DFT results

ScNbRhH2 [P4/nmm] by DFT (PBEsol) => logarithmic mean energy of the phonons that couple 18.6 meV, London penetration depth without defects 67 nm, coherence length without defects 159 nm, spread of the superconducting gap over the Fermi surface 68 %, product of λ and the phonons' mean square energy 613 meV²
CaIr₃BeB [P6̄m2, #187] by DFT (PBEsol) => logarithmic mean energy of the phonons that couple 13.8 meV, London penetration depth without defects 46 nm, coherence length without defects 2358 nm, product of λ and the phonons' mean square energy 240 meV²
beta-Sn-type InSb by DFT (PBEsol) => logarithmic mean energy of the phonons that couple 5.9 meV, London penetration depth without defects 35 nm, coherence length without defects 192 nm, spread of the superconducting gap over the Fermi surface 110 %, product of λ and the phonons' mean square energy 68 meV², depairing current density without defects 43 MA/cm²
Tl₂PbSe₃ [I4/mmm, #139] by DFT (PBEsol) => logarithmic mean energy of the phonons that couple 7.1 meV, London penetration depth without defects 59 nm, coherence length without defects 134 nm, spread of the superconducting gap over the Fermi surface 81 %, product of λ and the phonons' mean square energy 68 meV²